Compound	System	Functional	Remark	⁶⁷Zn NQCC (C_Q) [MHz]	EFG tensor asymmetry
gallium zinc oxide (amorphous, 1 Ga per 5 Zn)	Zn atom (bonded to 3 O; to 4 O without the defect; 2.73 Å from the defect) at interstitial H (charge -1; as a hydroxyl; nearest metals Zn at 2.2 Å, Zn at 2.3 Å, Zn at 2.3 Å, Zn at 2.4 Å and Zn at 2.5 Å)	r²SCAN	such values missed their lab check; a learned potential made the glass; it may ionize in a larger cell; metals trap two of the electrons, and in HSE06 such forms are almost never as stable as charge +1	23.1	0.81